Computed values

- In$_3$AsSb$_2$ (11-20) surface [P3m1, No. 156], 4.5 Å thin film: DFT-PBEsol average nearest-neighbor distance ⟨d$_{NN}$⟩ 2.693 Å, film thickness t from the outermost nuclear positions 3.077 Å, shortest interatomic contact 2.595 Å
- TiTaSi$_2$ (100) surface [Immm, No. 71], 5.4 Å thin film: DFT-PBE average nearest-neighbor distance ⟨d$_{NN}$⟩ 2.583 Å, film thickness t from the outermost nuclear positions 3.709 Å, shortest interatomic contact 2.549 Å
- CsSbF6 [R-3], (11-20) surface, 12.2 Å film: DFT-PBE average nearest-neighbor distance ⟨d$_{NN}$⟩ 2.075 Å, film thickness t from the outermost nuclear positions 11.09 Å, shortest interatomic contact 1.913 Å
- CoNiB$_2$ (100) surface [Pmn2$_1$, No. 31], 8.9 Å thin film: DFT-PBEsol average nearest-neighbor distance ⟨d$_{NN}$⟩ 1.922 Å, film thickness t from the outermost nuclear positions 7.378 Å, shortest interatomic contact 1.774 Å
- AuScSSe [P3m1], sheet, 3 layers: PBE+D3(BJ) average nearest-neighbor distance ⟨d$_{NN}$⟩ 2.474 Å, height difference Δz between the highest and lowest atoms 16.18 Å, average layer-to-layer distance 6.344 Å
- NiFe, thin (101)-oriented layer, approx. thickness: 10 Å, orientation: {111} (parent cubic basis), substitution: Al for outermost Fe: DFT-PBE average nearest-neighbor distance ⟨d$_{NN}$⟩ 2.493 Å, height difference Δz between the highest and lowest atoms 8.423 Å, substituent–host nearest-neighbor distance in the film 2.520 Å
- InGaPAs, thin (11-20)-oriented layer, thickness: approx. 8 Å, indexing: ordered cell, substitution: Sb for outermost As: DFT-PBEsol average nearest-neighbor distance ⟨d$_{NN}$⟩ 2.443 Å, height difference Δz between the highest and lowest atoms 7.547 Å, substituent–host nearest-neighbor distance in the film 2.613 Å
- Ir2P [Fm-3m], (111) surface, 12.9 Å film: DFT-PBE average nearest-neighbor distance ⟨d$_{NN}$⟩ 2.402 Å, film thickness t from the outermost nuclear positions 11.09 Å, shortest interatomic contact 2.387 Å
- AlSb [F-43m], (110) surface, 4.4 Å film: DFT-PBE average nearest-neighbor distance ⟨d$_{NN}$⟩ 2.636 Å, film thickness t from the outermost nuclear positions 2.759 Å, shortest interatomic contact 2.636 Å
- BiSb$_3$Se$_3$Te$_3$ [Cm, No. 8], two-dimensional (2D) nanosheet, 2-layer: PBE+D3(BJ) average nearest-neighbor distance ⟨d$_{NN}$⟩ 2.880 Å, height difference Δz between the highest and lowest atoms 17.17 Å, average layer-to-layer distance 9.781 Å
- LiSbS$_2$ (001) surface [C2/c, No. 15], 8.2 Å thin film: DFT-PBEsol average nearest-neighbor distance ⟨d$_{NN}$⟩ 2.523 Å, film thickness t from the outermost nuclear positions 5.303 Å, shortest interatomic contact 2.393 Å
- Ti$_2$Ga (10-10) surface [P6$_3$/mmc, No. 194], 3.9 Å thin film: DFT-PBEsol average nearest-neighbor distance ⟨d$_{NN}$⟩ 2.590 Å, film thickness t from the outermost nuclear positions 2.558 Å, shortest interatomic contact 2.536 Å
- InGaAsSb (11-20) surface [R3m, No. 160], 6.6 Å thin film: DFT-PBE average nearest-neighbor distance ⟨d$_{NN}$⟩ 2.581 Å, film thickness t from the outermost nuclear positions 4.926 Å, shortest interatomic contact 2.461 Å
- SnSe, (001) film, about 12 Å thick, with Te for the outermost Se: rev-vdW-DF2 average nearest-neighbor distance ⟨d$_{NN}$⟩ 2.917 Å, height difference Δz between the highest and lowest atoms 9.405 Å, substituent–host nearest-neighbor distance in the film 3.049 Å
- Ni$_3$Sn$_2$ (100) surface [Pnma, No. 62], 14.1 Å thin film: DFT-PBEsol average nearest-neighbor distance ⟨d$_{NN}$⟩ 2.508 Å, film thickness t from the outermost nuclear positions 13.26 Å, shortest interatomic contact 2.394 Å
- antifluorite Rb$_2$S (111) surface [Fm-3m, No. 225], 4.5 Å thin film: DFT (r2SCAN) average nearest-neighbor distance ⟨d$_{NN}$⟩ 3.372 Å, film thickness t from the outermost nuclear positions 2.280 Å, shortest interatomic contact 3.372 Å
- cerussite (PbCO$_3$), (001)-oriented surface, 8.6 Å thin film: DFT-PBE average nearest-neighbor distance ⟨d$_{NN}$⟩ 1.545 Å, film thickness t from the outermost nuclear positions 7.389 Å, shortest interatomic contact 1.272 Å
- thortveitite (Sc2Si2O7) [C2/m], (110) surface, 15.2 Å film: DFT-PBEsol average nearest-neighbor distance ⟨d$_{NN}$⟩ 1.709 Å, film thickness t from the outermost nuclear positions 14.31 Å, shortest interatomic contact 1.615 Å
- TaN, thin (11-20)-oriented layer, approximately 7 Å thick, with V on the outermost Ta sites: DFT-PBEsol average nearest-neighbor distance ⟨d$_{NN}$⟩ 2.085 Å, height difference Δz between the highest and lowest atoms 5.428 Å, substituent–host nearest-neighbor distance in the film 1.959 Å
- CdSb (010) surface [Pbca, No. 61], 4.1 Å thin film: DFT (r2SCAN) average nearest-neighbor distance ⟨d$_{NN}$⟩ 2.782 Å, film thickness t from the outermost nuclear positions 2.229 Å, shortest interatomic contact 2.782 Å
- BiScInSbTe$_6$, two-dimensional (2D) nanosheet: DFT-PBE average nearest-neighbor distance ⟨d$_{NN}$⟩ 2.940 Å, height difference Δz between the highest and lowest atoms 7.317 Å, unit cell dimension a 8.613 Å, b-axis lattice constant 8.660 Å, mean separation ⟨d⟩ between indium and its 6 closest neighbors 3.095 Å, mean separation ⟨d⟩ between scandium and its 6 closest neighbors 2.967 Å
- CaGa$_2$, thin (10-10)-oriented layer, approximately 8 Å thick, with Sn on the outermost Ga sites: DFT-PBEsol average nearest-neighbor distance ⟨d$_{NN}$⟩ 2.848 Å, height difference Δz between the highest and lowest atoms 6.968 Å, substituent–host nearest-neighbor distance in the film 2.839 Å
- rock-salt CaO [Fm-3m], (001) surface, 9.6 Å film: DFT-PBEsol average nearest-neighbor distance ⟨d$_{NN}$⟩ 2.338 Å, film thickness t from the outermost nuclear positions 7.104 Å, shortest interatomic contact 2.334 Å
- NiAs-type MgTe (10-10) surface [P6$_3$/mmc, No. 194], 14.5 Å thin film: DFT (r2SCAN) average nearest-neighbor distance ⟨d$_{NN}$⟩ 2.932 Å, film thickness t from the outermost nuclear positions 13.46 Å, shortest interatomic contact 2.894 Å